Simulation summary

* Mg2HfTiO6 (space group R-3): r2SCAN+U density 5.67 g/cm3, E_hull (compound itself excluded from the hull) 42 meV atom⁻¹